At the GGA-PBE level, trigonal WReS3Se (P3m1) shows a largest spin moment on one atom of 0.001 μB and a spin polarisation near the Fermi level of 21.90 %. At the DFT-LDA level, the (10-10) surface of hexagonal ZrSiC2 (P6_3mc) (5.7 Å film) shows an ionization potential of 3.3 eV. At the GGA-PBE level, monoclinic Sc2B2S5O (C2) shows a hole mass (harmonic mean over directions) of 0.602 m_e, a shear modulus (Hill average) of 29.11 GPa, a Young's modulus (Hill average) of 76.91 GPa, a highest zone-centre vibration of the computed cell of 1128 cm⁻¹, an energy of mixing from ScBO3 and ScBS3 in the R-3c structure of 48.31 meV/atom and a Poisson's ratio (Hill average) of 0.321. According to GGA-PBEsol, the (11-20) surface of ZrWTi2C4 (R-3m) (4.7 Å film) has a mean distance to the nearest neighbour of 2.106 Å, a distance between the film's outermost nuclei of 3.149 Å and a shortest distance between two atoms of 2.038 Å. According to GGA-PBEsol, a neutral Ga vacancy defect (Vac_Ga) in CuAu-I ordered GaInAs2 (32-atom cell, from the pure elements) has a formation energy of 3.3 eV. According to r2SCAN meta-GGA, monoclinic GaAl5Sb6 (Cm) has a shortest distance between two atoms of 2.664 Å. At the HSE06 hybrid DFT level, trigonal TiSiC2 (P3m1) shows a computed widest gap near the Fermi level of 1.944 eV and a computed gap between filled and empty levels of 1.944 eV. According to GGA-PBEsol, orthorhombic WThB4 (Cmmm) has a formation energy of -0.6 eV per atom.